DFT results

Calculations on an O atom (neighbours Zn at 2.04 Å (which has 4 O), In at 2.08 Å (5 O), In at 2.14 Å (5 O), In at 2.16 Å (6 O)) in low-density amorphous structure of InGaZnO$_4$ at 5.24 grams per cubic centimetre (quenched sample no. 4, free of defects) with r2SCAN ΔSCF (remark: not checked against measurements; a learned potential made the glass) yield an O 1s BE shift vs. mean O BE of the defect-free film of -0.33 eV. With r2SCAN ΔSCF on r2SCAN+rVV10 geometries, we obtain for an O atom (in C3H5O2; bonded to C; accepting 2 H bonds from O) of reacted EtCOOH (split into C3H5O2 (on Zr) and H (on O)) on hydroxylated monoclinic ZrO2(-111), with 4.5 bridging OH per nm² (coverage 0.75 per nm²) (remark: not checked against measurements; other products may be lower) a core-level O 1s binding-energy shift (relative to O bonded to C in gaseous EtCOOH) of -1.75 eV, an initial-state part of the O 1s shift (relative to O bonded to C in gaseous EtCOOH) of -0.03 eV and a final-state (screening) part of the O 1s shift (relative to O bonded to C in gaseous EtCOOH) of -1.72 eV. Calculations on an O atom (in C12H29HfO4; bonded to C and Hf; one of 3 alike) of reacted Hf(OiPr)4 (turned into C12H29HfO4 (with H from the slab, on O)) on (101) face of alpha-cristobalite SiO$_2$ carrying 4.9 hydroxyls per square nanometre as single silanols (surface concentration Γ = 0.61 nm⁻²) with PBEsol ΔSCF on r2SCAN+rVV10 geometries (remark: not checked against measurements; other products may be lower) yield a core-level O 1s binding-energy shift (relative to O bonded to C and Hf in gaseous Hf(OiPr)4) of -0.37 eV. With HSE06 ΔSCF, we obtain for an O atom (bonded to 2 Si at 1.60 Å with an angle of 134°; 3.0 Å from the defect's centre; 5.2 Å into the amorphous SiO2 from the interface) at interstitial H (charge -1; 6.0 Å into the amorphous SiO2 from the interface) in a stack of SiO2 on Si(111) (remark: atoms' shifts narrowly missed their lab check; one small model of the interface) an O 1s core-level shift relative to the same atom in the defect-free structure of -0.73 eV.